Calculated properties

(110) surface of copper, initially bare, with 8.4 chlorine atoms added per square nanometer, recoil ejection of CuCl from the surface, CuCl incl. shared ligands, outward surface-normal recoil of 5.587 eV (one trajectory), 7 Cu-Cu, 1 Cu-Cl, 2 Cl-Cu surface bonds, Cu 1.82 Å below the top atom, 0.72 nm² cell, 0 K
functional: r²SCAN molecular dynamics
normal kinetic energy of CuCl at 141.97 fs: 1.78 eV
normal kinetic energy of CuCl at 167.93 fs: 1.38 eV
normal kinetic energy of CuCl at 203.66 fs: 0.93 eV
normal kinetic energy of CuCl at 243.84 fs: 0.71 eV